rev-vdW-DF2 gives GeMo3C3Sn in P3m1, no. 156 a density of states N(E) averaged over approximately EF ± 0.2 eV of 0.451 states/eV per atom.
rev-vdW-DF2 predicts that GaBPSb in R3m, no. 160 has a density of states N(E) averaged over approximately EF ± 0.2 eV of 0.352 states/eV per atom.
DFT (PBE) predicts that SnMoO5 in Amm2 (at 15 GPa) (remark: doubtful) has a density of states N(E) averaged over approximately EF ± 0.2 eV of 0.139 states/eV per atom.
rSCAN gives Sb2Al3As5 in R3m, no. 160 a density of states N(E) averaged over approximately EF ± 0.2 eV of 0.261 states/eV per atom.
DFT (PBEsol) predicts that LuPtSn in P-62m, no. 189 has a density of states N(E) averaged over approximately EF ± 0.2 eV of 0.334 states/eV per atom.
DFT-LDA gives Ti3MoN4 in Cmmm, no. 65 a density of states N(E) averaged over approximately EF ± 0.2 eV of 0.431 states/eV per atom.
WC gives Lu (lutetium) in P63/mmc, no. 194 a density of states N(E) averaged over approximately EF ± 0.2 eV of 1.645 states/eV per atom and an average vF of 3.028 10⁵ m/s.
DFT (PBEsol) predicts that AlB2-type CaSi2 in P6/mmm has a density of states N(E) averaged over approximately EF ± 0.2 eV of 0.505 states/eV per atom, an average vF of 6.697 10⁵ m/s and an energy difference ΔE with respect to the R-3m phase of 55.96 meV/atom.
DFT (PBE) gives ordered MnSi0.5Ge0.5 in P21, no. 4 (sheared by +3.38% between the [100] and [010] axes) a density of states N(E) averaged over approximately EF ± 0.2 eV of 0.709 states/eV per atom, a spin polarization around the Fermi energy of -39.78 %, a largest local spin magnetic moment μ_spin of 1.159 μ_B, a ΔE vs. the undeformed cell of 5.499 meV/atom and a τ of 4.163 GPa.
DFT (PBEsol) predicts that RuPbS4 in Cmmm, no. 65 (lattice fixed to that of RuPtS4) has a density of states N(E) averaged over approximately EF ± 0.2 eV of 0.784 states/eV per atom.
DFT (PBEsol) predicts that Fe2Pb in P63/mmc, no. 194 has a density of states N(E) averaged over approximately EF ± 0.2 eV of 0.956 states/eV per atom, a spin polarization around the Fermi energy of -62.75 % and a largest local spin magnetic moment μ_spin of 2.650 μ_B.
DFT-LDA gives CoNiAl4 in R-3m, no. 166 a density of states N(E) averaged over approximately EF ± 0.2 eV of 0.507 states/eV per atom.
r2SCAN meta-GGA gives B2 NiGa a density of states N(E) averaged over approximately EF ± 0.2 eV of 0.409 states/eV per atom and an average vF of 7.290 10⁵ m/s.
DFT-LDA gives CoCuAl2 in P4/mmm, no. 123 a density of states N(E) averaged over approximately EF ± 0.2 eV of 0.536 states/eV per atom, an average vF of 4.265 10⁵ m/s and a largest local spin magnetic moment μ_spin of 0.000 μ_B.
PBE+D3 predicts that LiAlPI in P63mc, no. 186 (under biaxial strain of +1% in the (0001) plane) (remark: doubtful) has a density of states N(E) averaged over approximately EF ± 0.2 eV of 0.154 states/eV per atom.
DFT (PBEsol) gives AlB2-type lutetium diboride in P6/mmm, no. 191 (-1.5% biaxial strain in (0001), no Poisson relaxation) a density of states N(E) averaged over approximately EF ± 0.2 eV of 0.294 states/eV per atom, an average vF of 6.906 10⁵ m/s, a ΔE vs. the undeformed cell of 8.234 meV/atom and an average in-plane normal stress (+ tensile, − compressive) of -7.981 GPa.